Crystal	Case	Functional	Remark	Result
the aqueous cleavage of the As-O bond of As(OH)2-OAs(OH)2 (a cluster model of the native oxide of a III-V compound of As) by H2O2 (keeping its O-O bond)	3 further explicit waters, etchant at 1 mol/L, direct path with no adduct	PBE0-D3(BJ)/SMD//B3LYP-D4	this method missed its lab check; a lower path may exist	Gibbs free energy barrier at 25 °C (largest rise from the reactants or any preceding minimum) 79.5 kJ mol⁻¹; log10 of the Eyring rate constant per bond (s⁻¹) at 25 °C and 1 M etchant -1.1
breaking of the silicon–silicon bond in Si(GeH3)2(OH)-SiH3 (a molecular model of SiGe) by the OH⁻ ion in water	3 extra explicit H2O, [etchant] = 1 M, associative pathway	r2SCAN-D4/SMD//B3LYP-D4	this method missed its lab check	Gibbs free energy barrier at 25 °C (largest rise from the reactants or any preceding minimum) 57.2 kJ mol⁻¹; log10 of the Eyring rate constant per bond (s⁻¹) at 25 °C and 1 M etchant 2.8
aqueous-phase hydrolysis of the Si-O linkage by H3O⁺ in the Si(CH3)2F-OSiH3 cluster representing a low-κ organosilicate dielectric	3 extra explicit H2O, [etchant] = 1 M, associative pathway	ωB97M-V/SMD//B3LYP-D4	this method missed its lab check; probably too high, as the hydronium must stay beside the bond	Gibbs free energy barrier at 25 °C (largest rise from the reactants or any preceding minimum) 96.8 kJ mol⁻¹; log10 of the Eyring rate constant per bond (s⁻¹) at 25 °C and 1 M etchant -4.2; per-bond log_10(k_TST/L mol⁻¹ s⁻¹) at 25 °C in the dilute limit -4.2
aqueous cleavage of the Si-C bond of SiF-CH2 at a corner of the cage Si4(CH2)6, whose other corners bear H (a cluster model of SiC) by acid hydrolysis with H3O⁺	3 added explicit waters, c(etchant) = 1 mol/L, direct no-adduct path instead of the lowest path located	ωB97M-V/C-PCM//B3LYP-D4	this method missed its lab check; rough, as a constrained structure stands in for a saddle; probably too high, as the hydronium must stay beside the bond	Gibbs free energy barrier at 25 °C (largest rise from the reactants or any preceding minimum) 194.4 kJ mol⁻¹
the aqueous oxidation of the Ga-Sb bond of GaCl2(H2O)-SbH2 (a cluster model of GaSb) by H2O2	3 further explicit waters, etchant at 1 mol/L, an alternative to the lowest path found, one-step oxidation	ωB97M-V/SMD//B3LYP-D4	this method missed its lab check; probably too high, as this functional overestimates saddles with a long O-O bond; the metal has fewer neighbors than in many solids, so may react far more easily than its film; the metal may hold too few waters; ωB97M-V's barriers on metals are below measured ones	Gibbs free energy barrier at 25 °C (largest rise from the reactants or any preceding minimum) 115.8 kJ mol⁻¹
the aqueous cleavage of the Si-O bond of Si(OH)3-OSi(OH)F2 (a cluster model of SiO2) by OH⁻	3 further explicit waters, etchant at 1 mol/L, associative path	r2SCAN-D4/SMD//B3LYP-D4	this method missed its lab check	Gibbs free energy barrier at 25 °C (largest rise from the reactants or any preceding minimum) 63.6 kJ mol⁻¹; log10 of the Eyring rate constant per bond (s⁻¹) at 25 °C and 1 M etchant 1.7
wet-etch step in which aqueous OH⁻ cleaves the SiC or SiCO model cluster Si(OH)3-CH2SiH3 at the Si-C bond	3 extra explicit H2O, [etchant] = 1 M, associative pathway	ωB97M-V/SMD//B3LYP-D4	this method missed its lab check	Gibbs free energy barrier at 25 °C (largest rise from the reactants or any preceding minimum) 96.5 kJ mol⁻¹; log10 of the Eyring rate constant per bond (s⁻¹) at 25 °C and 1 M etchant -4.1; per-bond log_10(k_TST/L mol⁻¹ s⁻¹) at 25 °C in the dilute limit -2.9
water attack on Si(SiH3)(SnH3)(OH)–H (molecular model of SiGeSn) with Si–H bond scission in the aqueous phase	competing associative path, not the lowest found, 3 extra explicit waters, pure water	r2SCAN-D4/SMD//B3LYP-D4	this method missed its lab check; a structure keeps a stray imaginary mode	Gibbs free energy barrier at 25 °C (largest rise from the reactants or any preceding minimum) 89.7 kJ mol⁻¹
the aqueous cleavage of the Si-N bond of Si(NH2)2F-NHSiH3 (a cluster model of silicon nitride) by HF	3 further explicit waters, etchant at 1 mol/L, an alternative to the lowest path found, associative path	DLPNO-CCSD(T)/CBS//B3LYP-D4 plus ωB97M-V/SMD solvation	this method missed its lab check; ωB97M-V's Si-N barriers are far below those from measured etch rates	Gibbs free energy barrier at 25 °C (largest rise from the reactants or any preceding minimum) 83.9 kJ mol⁻¹
F⁻-induced Ge–O bond scission in the GeO2 model cluster GeCl3-OGeH3 in water	3 added explicit waters, c(etchant) = 1 mol/L, associative path instead of the lowest path located	ωB97M-V/C-PCM//B3LYP-D4	this method missed its lab check	Gibbs free energy barrier at 25 °C (largest rise from the reactants or any preceding minimum) 49.7 kJ mol⁻¹
cleavage of the Ga–O bond by HCl in water for the Ga(OH)F(H2O)-OGa(OH)2(H2O) cluster model of Ga2O3	1 M pre-complexed etchant, +3 explicit H2O, new metal-ligand bond forms first	r2SCAN-D4/SMD//B3LYP-D4	this method missed its lab check; the metal has fewer neighbors than in many solids, so may react far more easily than its film; the metal may hold too few waters; ωB97M-V's barriers on metals are below measured ones; forms with a further bridge, which can be much lower, were left out	Gibbs free energy barrier at 25 °C (largest rise from the reactants or any preceding minimum) 40.3 kJ mol⁻¹; decadic logarithm of the Eyring–Polanyi rate per bond in s⁻¹ at 25 °C with the pre-formed etchant complex at 1 mol dm⁻³ 5.7
aqueous-phase Al–O bond scission by OH⁻ in the aluminum silicate model cluster [Al(OH)3-OSi(OH)3]⁻	microsolvated by 3 additional H2O, c(etchant) = 1 mol/L, bond hydrolysis	ωB97M-V/C-PCM//B3LYP-D4	this method missed its lab check; continuum solvation is poor at so high a charge; the metal has fewer neighbors than in many solids, so may react far more easily than its film; the metal may hold too few waters; ωB97M-V's barriers on metals are below measured ones; forms with a further bridge, which can be much lower, were left out	Gibbs free energy barrier at 25 °C (largest rise from the reactants or any preceding minimum) 45.3 kJ mol⁻¹; log10 of the Eyring rate constant per bond (s⁻¹) at 25 °C and 1 M etchant 4.8
attack of OH⁻, accompanied by N(CH3)4⁺, that cleaves the Si–O bond of Si(OSiH3)2(OH)-OSiH3 (a molecular model of SiO2) in water	with 3 extra water molecules treated explicitly, 1 mol L⁻¹ preassembled etchant, via an associative pathway	ωB97M-V/C-PCM//B3LYP-D4	this method missed its lab check	Gibbs free energy barrier at 25 °C (largest rise from the reactants or any preceding minimum) 67.3 kJ mol⁻¹; decadic logarithm of the Eyring–Polanyi rate per bond in s⁻¹ at 25 °C with the pre-formed etchant complex at 1 mol dm⁻³ 1.0
F⁻-induced Ge–Si bond scission in the SiGe model cluster Ge(SiH3)F2-SiH3 in water	3 added explicit waters, c(etchant) = 1 mol/L, associative path instead of the lowest path located	ωB97M-V/SMD//B3LYP-D4	this method missed its lab check; rough, as a constrained structure stands in for a saddle; ωB97M-V's barriers for Ge and SiGe are far above those from measured etch rates	Gibbs free energy barrier at 25 °C (largest rise from the reactants or any preceding minimum) 134.9 kJ mol⁻¹
reaction of Si(OH)3-NH2 (SiN cluster model) with liquid water to break the Si-N bond	competing associative path, not the lowest found, 3 extra explicit waters, pure water	PBE0-D3(BJ)/SMD//B3LYP-D4	this method missed its lab check; ωB97M-V's Si-N barriers are far below those from measured etch rates	Gibbs free energy barrier at 25 °C (largest rise from the reactants or any preceding minimum) 51.6 kJ mol⁻¹
the aqueous cleavage of the Si-N bond of SiH2(NH2)-NHSiH3 (a cluster model of hydrogen-rich nitride or polysilazane) by HF	3 further explicit waters, etchant at 1 mol/L, an alternative to the lowest path found, associative path	DLPNO-CCSD(T)/CBS//B3LYP-D4 plus ωB97M-V/SMD solvation	this method missed its lab check; ωB97M-V's Si-N barriers are far below those from measured etch rates	Gibbs free energy barrier at 25 °C (largest rise from the reactants or any preceding minimum) 82.4 kJ mol⁻¹
OH⁻-induced splitting of GeH2(OH)-SGeH3 (GeS2 model cluster) at its Ge–S bond under aqueous conditions	3 extra explicit H2O, [etchant] = 1 M, associative pathway	ωB97M-V/C-PCM//B3LYP-D4	this method missed its lab check	Gibbs free energy barrier at 25 °C (largest rise from the reactants or any preceding minimum) 29.3 kJ mol⁻¹; log10 of the Eyring rate constant per bond (s⁻¹) at 25 °C and 1 M etchant 7.7
oxidation of the Si-Si linkage in Si(OH)3-SiH3 (a molecular model of silicon) in aqueous media with H2O2 as the oxidant	1 further explicit water, etchant at 1 mol/L, multistep oxidation	PBE0-D3(BJ)/SMD//B3LYP-D4	this method missed its lab check	Gibbs free energy barrier at 25 °C (largest rise from the reactants or any preceding minimum) 106.1 kJ mol⁻¹; log10 of the Eyring rate constant per bond (s⁻¹) at 25 °C and 1 M etchant -5.8
attack of HF2⁻(aq) that breaks the Zr–O bond of Zr(OH)3-OSi(OH)3 (a cluster representing zirconium silicate)	3 added explicit waters, c(etchant) = 1 mol/L, via initial addition of the new group to the metal	LC-ωPBE-D3(BJ)/SMD//B3LYP-D4	this method missed its lab check; the metal has fewer neighbors than in many solids, so may react far more easily than its film; the metal may hold too few waters; ωB97M-V's barriers on metals are below measured ones; forms with a further bridge, which can be much lower, were left out	Gibbs free energy barrier at 25 °C (largest rise from the reactants or any preceding minimum) 52.5 kJ mol⁻¹; log10 of the Eyring rate constant per bond (s⁻¹) at 25 °C and 1 M etchant 3.6
aqueous-phase, H2PO4⁻-mediated Si–N hydrolysis of the SiN_x cluster model SiF3-N(SiH3)2	3 added explicit waters, c(etchant) = 1 mol/L, associative path instead of the lowest path located	LC-ωPBE-D3(BJ)/SMD//B3LYP-D4	this method missed its lab check; ωB97M-V's Si-N barriers are far below those from measured etch rates	Gibbs free energy barrier at 25 °C (largest rise from the reactants or any preceding minimum) 64.5 kJ mol⁻¹
aqueous cleavage of the Si-O bond of Si(OH)3-OPO(OH)2 (a cluster model of phosphosilicate glass) by water (helped by H3PO4)	3 added explicit waters, c(etchant) = 1 mol/L, associative path instead of the lowest path located	LC-ωPBE-D3(BJ)/SMD//B3LYP-D4	this method missed its lab check	Gibbs free energy barrier at 25 °C (largest rise from the reactants or any preceding minimum) 65.2 kJ mol⁻¹
the aqueous cleavage of the Ta-O bond of TaO(OH)2-OTaO(OH)2 (a cluster model of Ta2O5) by HF2⁻	3 further explicit waters, etchant at 1 mol/L, a path on which the metal first binds the new group	PBE0-D3(BJ)/SMD//B3LYP-D4	this method missed its lab check; rough, as its top isn't a saddle; the metal has fewer neighbors than in many solids, so may react far more easily than its film; the metal may hold too few waters; ωB97M-V's barriers on metals are below measured ones; forms with a further bridge, which can be much lower, were left out	Gibbs free energy barrier at 25 °C (largest rise from the reactants or any preceding minimum) 68.2 kJ mol⁻¹; log10 of the Eyring rate constant per bond (s⁻¹) at 25 °C and 1 M etchant 0.9
aqueous Si–O hydrolysis (cluster: Si(OSiH3)(OH)2-OSiH3, model for: SiO2, reagent: H2O, assisting species: HF)	3 added explicit waters, c(etchant) = 1 mol/L, associative path instead of the lowest path located	ωB97M-V/C-PCM//B3LYP-D4	this method missed its lab check	Gibbs free energy barrier at 25 °C (largest rise from the reactants or any preceding minimum) 98.3 kJ mol⁻¹
aqueous cleavage of the Si-H bond of Si(SiH3)(PH2)(OH)-H (a cluster model of silicon with phosphorus) by F⁻	3 added explicit waters, c(etchant) = 1 mol/L, associative path instead of the lowest path located	LC-ωPBE-D3(BJ)/SMD//B3LYP-D4	this method missed its lab check	Gibbs free energy barrier at 25 °C (largest rise from the reactants or any preceding minimum) 95.0 kJ mol⁻¹
OH⁻ attack on Si(GeH3)3–H (molecular model of SiGe) in water with rupture of the Si–H bond	3 extra explicit H2O, [etchant] = 1 M, associative pathway	ωB97M-V/SMD//B3LYP-D4	this method missed its lab check	Gibbs free energy barrier at 25 °C (largest rise from the reactants or any preceding minimum) 78.4 kJ mol⁻¹; log10 of the Eyring rate constant per bond (s⁻¹) at 25 °C and 1 M etchant -0.9; per-bond log_10(k_TST/L mol⁻¹ s⁻¹) at 25 °C in the dilute limit -0.9
reaction in water in which the HO2⁻ anion oxidizes the Si–H bond of SiHF2-H	3 additional explicit water molecules, 1 M etchant, stepwise oxidation	ωB97M-V/C-PCM//B3LYP-D4	this method missed its lab check; probably too high, as this functional overestimates saddles with a long O-O bond	Gibbs free energy barrier at 25 °C (largest rise from the reactants or any preceding minimum) 87.8 kJ mol⁻¹; log10 of the Eyring rate constant per bond (s⁻¹) at 25 °C and 1 M etchant -2.6
OH⁻-induced splitting of SiH(GeH3)F-GeH3 (SiGe model cluster) at its Si–Ge bond under aqueous conditions	3 added explicit waters, c(etchant) = 1 mol/L, associative path instead of the lowest path located	LC-ωPBE-D3(BJ)/SMD//B3LYP-D4	this method missed its lab check; rough, as a constrained structure stands in for a saddle; ωB97M-V's barriers for Ge and SiGe are far above those from measured etch rates	Gibbs free energy barrier at 25 °C (largest rise from the reactants or any preceding minimum) 46.4 kJ mol⁻¹
aqueous cleavage of the Si-O bond of Si-OH at a corner of the cube Si8O12, whose other corners bear H (a cluster model of SiO2) by HF	3 extra explicit H2O, [etchant] = 1 M, associative pathway	ωB97M-V/C-PCM//B3LYP-D4	this method missed its lab check	Gibbs free energy barrier at 25 °C (largest rise from the reactants or any preceding minimum) 47.8 kJ mol⁻¹; log10 of the Eyring rate constant per bond (s⁻¹) at 25 °C and 1 M etchant 4.4
wet-etch reaction in which aqueous HF2⁻ breaks the Si-Si bond of silicon modeled as a Si(SiH3)2(OH)-SiH3 cluster	2 extra explicit H2O, [etchant] = 1 M, associative pathway	DLPNO-CCSD(T)/CBS//B3LYP-D4 plus ωB97M-V/SMD solvation	this method missed its lab check	Gibbs free energy barrier at 25 °C (largest rise from the reactants or any preceding minimum) 80.6 kJ mol⁻¹; log10 of the Eyring rate constant per bond (s⁻¹) at 25 °C and 1 M etchant -1.3
aqueous cleavage of the In-O bond of In(OH)2(H2O)-OGa(OH)2(H2O) (a cluster model of an oxide of In, Ga, Zn or Sn, such as IGZO or ITO) by HF2⁻	3 added explicit waters, c(etchant) = 1 mol/L, via initial addition of the new group to the metal	PBE0-D3(BJ)/SMD//B3LYP-D4	this method missed its lab check; the metal has fewer neighbors than in many solids, so may react far more easily than its film; the metal may hold too few waters; ωB97M-V's barriers on metals are below measured ones; forms with a further bridge, which can be much lower, were left out	Gibbs free energy barrier at 25 °C (largest rise from the reactants or any preceding minimum) 36.7 kJ mol⁻¹; log10 of the Eyring rate constant per bond (s⁻¹) at 25 °C and 1 M etchant 6.4
cleavage of the Si-N bond in SiH2(NH2)-NHSiH3 (a model cluster for hydrogen-rich silicon nitride or polysilazane) by aqueous H3PO4	3 extra explicit H2O, [etchant] = 1 M, associative pathway	ωB97M-V/SMD//B3LYP-D4	this method missed its lab check; probably overstates the barrier, as another protonated group would leave first; ωB97M-V's Si-N barriers are far below those from measured etch rates	Gibbs free energy barrier at 25 °C (largest rise from the reactants or any preceding minimum) 36.9 kJ mol⁻¹; log10 of the Eyring rate constant per bond (s⁻¹) at 25 °C and 1 M etchant 6.3
the aqueous oxidation of the Si-Si bond of Si(BH3⁻)(SiH3)(OH)-SiH3 (a cluster model of silicon with boron) by peracetic acid	3 further explicit waters, etchant at 1 mol/L, one-step oxidation	ωB97M-V/C-PCM//B3LYP-D4	this method missed its lab check	Gibbs free energy barrier at 25 °C (largest rise from the reactants or any preceding minimum) 108.3 kJ mol⁻¹; log10 of the Eyring rate constant per bond (s⁻¹) at 25 °C and 1 M etchant -6.2